DFT results

## Ni4AuGa3 [P4/mmm]
DFT-r2SCAN results
mean atomic volume: 12.4 Å3/atom

## CuMn5S8 [F-43m]
DFT-r2SCAN results
bare conduction-electron plasma energy Ep: 2.14 eV
lowest volume plasmon energy Ep: 21.23 eV
solar absorptance αs (opaque): 62 %
visible light transmission (VLT) through a 10 nm film: 47 %
average interband ε₂ between 800 and 2500 nm: 11

## CdWF6 [C2/m]
r2SCAN+U+rVV10 results
formation energy per atom: -2.58 eV/atom

## CeTeO5 [C2/c]
DFT-r2SCAN results
nearest-neighbour Te–O distance: 1.88 angstrom
nearest-neighbour Ce–O distance: 2.12 angstrom